Computed values

Compound & Space group & Functional & Mean electron mass [electron masses] \\
\hline
Na$_{2}$Te & Fm$\bar{3}$m & GGA-PBE & 0.22 \\